{"compound": "Si3Ge (P-4m2) with N on 2.08% of the Si sites (7.5×10²⁰ cm⁻³)", "system": "ordered alloy, periodic array of neutral dopants, site beside 4 Si, at the undoped r2SCAN lattice, site symmetry m, no spin-orbit coupling", "method": "HSE06 on r²SCAN geometries", "remark": "not checked against measurements", "calculated E_g (undoped host) [eV]": 0.907}
{"compound": "InGaZnO4 (R3m) with F on 6.25% of the O sites (3.1×10²¹ cm⁻³)", "system": "crystal with Ga and Zn in separate layers, periodic array of neutral dopants, site beside 1 Ga and 3 Zn, at the undoped r2SCAN lattice, site symmetry 3m, no spin-orbit coupling", "method": "TASK on r²SCAN geometries", "remark": "not checked against measurements", "calculated E_g (undoped host) [eV]": 2.669}
{"compound": "ZnO in the P63mc structure containing 5.9×10²⁰ aluminum impurities per cubic centimeter on 1.39% of the zinc lattice positions", "system": "periodic dopants in charge state q = 0, undoped lattice parameters from r2SCAN, w/o SOC", "method": "r2SCAN", "remark": "not checked against measurements", "calculated E_g (undoped host) [eV]": 1.232}
{"compound": "P63mc ZnO containing 1.2×10²¹ cm⁻³ of H_O substitutional defects (2.78% of O sites)", "system": "regular array of uncharged dopant atoms, r2SCAN-optimized cell of the undoped host, site point group 3m, spin-orbit effects omitted", "method": "HSE06 on r²SCAN geometries", "remark": "not checked against measurements", "calculated E_g (undoped host) [eV]": 2.514}
{"compound": "Zr-substituted In2O3 (Ia-3, 6.25% of the In sublattice, dopant concentration 1.9×10²¹ cm⁻³)", "system": "ordered array of neutral impurities, 6 nearest-neighbor O, pure host's r2SCAN lattice, local symmetry 2, spin-orbit coupling neglected", "method": "HSE06 on r²SCAN geometries", "remark": "not checked against measurements", "calculated E_g (undoped host) [eV]": 2.587}
{"compound": "P63mc 4H-SiC with 2.08% P occupancy of the Si sublattice (1.0×10²¹ cm⁻³)", "system": "r2SCAN cell dimensions of the dopant-free crystal, periodic neutral dopants, k site 4-fold coordinated by C, local point group 3m, spin-orbit effects excluded", "method": "r2SCAN", "remark": "not checked against measurements", "calculated E_g (undoped host) [eV]": 2.605}
{"compound": "Si3Ge in the P-4m2 structure with 4.17% C occupancy of the Si sublattice (1.5×10²¹ cm⁻³)", "system": "ordered alloy, periodic array of neutral dopants, site beside 4 Si, at the undoped r2SCAN lattice, site symmetry -42m, no spin-orbit coupling", "method": "TASK on r²SCAN geometries", "remark": "not checked against measurements", "calculated E_g (undoped host) [eV]": 0.756}
{"compound": "P63mc GaN containing 2.7×10²¹ cm⁻³ of Si_N substitutional defects (6.25% of N sites)", "system": "periodic dopants in charge state q = 0, undoped lattice parameters from r2SCAN, w/o SOC", "method": "HSE06 on r²SCAN geometries", "remark": "not checked against measurements", "calculated E_g (undoped host) [eV]": 3.199}